Simulation summary

We ran DFT-r2SCAN on a (111)-oriented orthorhombic La5Si3N9 surface (space group Cmce) (N termination above N (out of SiN), Si, half a layer of N, Si (out of SiN), LaN, N, N and La) and found that its position of filled surface states above the valence band edge is 0.47 eV, its depth of empty surface states below the conduction band minimum is 0.57 eV and its isotropic part of the surface stress tensor (positive for tension) is 0.0 N/m. We ran r2SCAN+U on a (100)-oriented triclinic RbMnO2 surface (space group P-1) (Rb termination above Rb and Rb) and found that its position of filled surface states above the valence band edge is 0.16 eV and its isotropic part of the surface stress tensor (positive for tension) is 0.4 N/m. When a (10-11)-oriented rhombohedral FeCrO3 surface (space group R-3) (O termination above Fe) is calculated with r2SCAN+U, the position of filled surface states above the valence band edge is 0.86 eV and the isotropic part of the surface stress tensor (positive for tension) is 0.5 N/m. When a (111)-oriented triclinic Tb2CuGe4O12 surface (space group P-1) (GeO termination above O) is calculated with DFT-r2SCAN (remark: 4f levels left out), the position of filled surface states above the valence band edge is 0.31 eV and the isotropic part of the surface stress tensor (positive for tension) is 0.2 N/m. When a (10-14)-oriented rhombohedral Ca4MgSe5 surface (space group R-3m) (Se (out of CaSe) termination above Ca (out of CaSe), Se (out of CaSe), Ca (out of CaSe) and MgSe) is calculated with r2SCAN+rVV10, the position of filled surface states above the valence band edge is 1.24 eV and the isotropic part of the surface stress tensor (positive for tension) is -0.1 N/m. When a (310)-oriented monoclinic chromium tetrafluoride surface (space group C2/c) (F termination above F and 2 F) is calculated with r2SCAN+U+rVV10, the position of filled surface states above the valence band edge is 0.88 eV and the isotropic part of the surface stress tensor (positive for tension) is -0.3 N/m. When a (101)-oriented tetragonal K2HgO2 surface (space group I4/mmm) (K termination above O) is calculated with DFT-r2SCAN, the position of filled surface states above the valence band edge is 0.19 eV and the isotropic part of the surface stress tensor (positive for tension) is -0.1 N/m. When a (010)-oriented monoclinic NbVO4 surface (space group C2/m) (NbVO4 termination above NbVO4) is calculated with r2SCAN+U, the position of filled surface states above the valence band edge is 0.14 eV and the isotropic part of the surface stress tensor (positive for tension) is 2.2 N/m. We ran r2SCAN+U on a (10-1)-oriented monoclinic CoTi2O2(PO4)2 surface (space group P2_1/c) (O termination above O, O, half a layer of P, O, O and Ti) and found that its position of filled surface states above the valence band edge is 0.62 eV, its depth of empty surface states below the conduction band minimum is 0.18 eV and its isotropic part of the surface stress tensor (positive for tension) is 0.8 N/m. When a (100)-oriented tetragonal strontium magnesium tungstate surface (space group I4/m) (O termination above O) is calculated with DFT-r2SCAN, the position of filled surface states above the valence band edge is 0.52 eV and the isotropic part of the surface stress tensor (positive for tension) is 0.3 N/m. We ran DFT-r2SCAN on the (100) surface of Ruddlesden-Popper Ba2SnO4 (space group I4/mmm) (ending in Ba2SnO4 over Ba2SnO4) and found that its position of filled surface states above the valence band edge is 0.44 eV, its depth of empty surface states below the conduction band minimum is 0.52 eV and its isotropic part of the surface stress tensor (positive for tension) is 1.5 N/m. We ran DFT-r2SCAN on a (10-11)-oriented rhombohedral chromium carbodiimide surface (space group R-3c) (N termination above CN) and found that its position of filled surface states above the valence band edge is 0.76 eV, its depth of empty surface states below the conduction band minimum is 0.27 eV and its isotropic part of the surface stress tensor (positive for tension) is -0.2 N/m. We ran r2SCAN+U on a (10-2)-oriented monoclinic sodium iron double molybdate surface (space group C2/c) (O termination above O) and found that its position of filled surface states above the valence band edge is 0.31 eV and its isotropic part of the surface stress tensor (positive for tension) is 0.6 N/m. We ran DFT-r2SCAN on a (010)-oriented monoclinic cesium bisulfate surface (half a layer of O termination above O) and found that its position of filled surface states above the valence band edge is 0.39 eV and its isotropic part of the surface stress tensor (positive for tension) is 0.2 N/m. When the (100) surface of Ag2SbBS4 (space group Pmn21) (ending in half a plane of Ag over S, SbBS2, S, 2 Ag and S) is calculated with DFT-r2SCAN, the position of filled surface states above the valence band edge is 0.19 eV and the isotropic part of the surface stress tensor (positive for tension) is -0.3 N/m. We ran r2SCAN+rVV10 on a (100)-oriented cubic Sr3LaP3 surface (space group P2_13) (half a layer of P termination above SrLa) and found that its position of filled surface states above the valence band edge is 0.12 eV, its depth of empty surface states below the conduction band minimum is 0.12 eV and its isotropic part of the surface stress tensor (positive for tension) is 0.4 N/m.